Computed values

- a bilayer of α-In2Se3 (fourfold side up) on α-In2Se3 (fourfold side down) in AbBcA AcBbA stacking, under a vertical pressure of 4 GPa, sites lettered from the bottom, anions in capitals: LDA (remark: not checked against measurements; a layer's own planes slip at some shifts, so it may keep its form only by symmetry) energy (enthalpy) relative to AbBcA BaCcB stacking 394.35 meV per unit cell, interlayer spacing between the facing atomic planes 3.255 Å